| formula | case | theory | remark | result |
|---|---|---|---|---|
| t-Te | Si interstitial | r²SCAN+rVV10 | this charge state isn't settled | nearest-neighbour Si–Te distance, charge state +4 2.51 Å |
| non-crystalline SiO₂ with 4.1 surface OH groups per square nanometer | reaction O-H* + MoO2Br2 → O-MoO2Br* + HBr at a full inhibitor layer of bis(dimethylamino)dimethylsilane (bound by SiMe2(NMe2)2 + H* → SiC4H12N* + C2H7N; 2.1 per nm²), less one molecule per cell,, 1.45 nm² supercell | r²SCAN+rVV10 | an unconfirmed saddle; one patch of a glass that a learned potential made; the reference layer relaxed to a lower form; the slab has a lower form | transition-state H–Br distance (reacting atoms) 1.53 Å; transition-state Mo–O distance (reacting atoms) 2.03 Å; transition-state O–H distance (reacting atoms) 1.47 Å; transition-state Mo–Br distance (reacting atoms) 3.74 Å |
| bare Cu(111) | reaction Ta(NMe2)5 → C10H29N5Ta* + H* (by C-H scission; Ta(NMe2)5 = pentakis(dimethylamido)tantalum) at a full inhibitor layer of acetylacetone (enol) (bound by Hacac → C5H7O2* + ½ H2; 2.7 per nm²), less one molecule per cell,, 1.48 nm² cell | r²SCAN+rVV10 | not checked against measurements; an unconfirmed saddle; the inhibitors move aside, over an unknown barrier | transition-state energy referenced to the reactants at infinite separation -0.29 eV; activation energy Ea referenced to the adsorbed state 0.76 eV; ΔE‡ shift of the TS level by the inhibitor (inhibited − uninhibited, best site on each) 0.36 eV |
| Ru(0001), with a quarter layer of O in hcp hollows (2×2) | reaction RuCp2 → C10H9Ru* + H* (dissociative adsorption), 1.01 nm² cell | r²SCAN+rVV10 | - | ΔZPE‡ (transition state minus adsorbed state) -0.16 eV; zero-point energy correction to the transition-state energy relative to the separated reactants -0.21 eV; zero-point energy correction to the adsorption energy before reaction -0.05 eV; zero-point energy correction to the reaction energy from the separated reactants to the product -0.16 eV |
| amorphous InGaZnO_x (In/Ga/Zn molar ratio 3/1/1) | O atom (bonded to 3 In and 1 Zn; 3.28 Å from the defect) at an O vacancy holding one H (charge +1; as H on metal; the missing O was bonded to 3 In; nearest metals In at 2.0 Å, In at 2.1 Å, In at 2.2 Å, In at 3.2 Å and Ga at 3.6 Å) | LAK on r²SCAN geometries | such values missed their lab check; a learned potential made the glass | electric quadrupole coupling constant C_Q of the O-17 nucleus 3.28 MHz |
| the reaction NH3* → NH2* + H* on Al-terminated Al3Ti(110) | - | RPBE//rev-vdW-DF2 | not checked against measurements | reaction energy at infinite separation of the adsorbed species -0.16 eV |
| gas-phase dissociation ZrCl3(OSiMe3)⁻ → ZrCl3 + OSiMe3⁻ | - | ωB97M-V//ωB97X-D3(BJ) | not checked against measurements | ΔE_diss(0 K) 4.01 eV |
| amorphous Si3N4 with 4.3 NH2 and 4.3 NH per nm² | reaction [C2H3O2]* + Ru(dmpd)2 → dmpd* + [C2H3O2]Ru(dmpd) (Ru(dmpd)2 = bis(2,4-dimethylpentadienyl)ruthenium) at a full inhibitor layer of acetic acid (bound by AcOH + NH2* → C2H3O2* + NH3; 4.3 per nm²), 1.16 nm² cell | rev-vdW-DF2//r²SCAN+rVV10 | not checked against measurements; from a constrained structure, not a true saddle; its edge-sharing tetrahedra may be unusually reactive; one patch of a glass that a learned potential made; the slab has a lower form | transition-state energy referenced to the reactants at infinite separation 4.93 eV; activation energy Ea referenced to the adsorbed state 5.59 eV |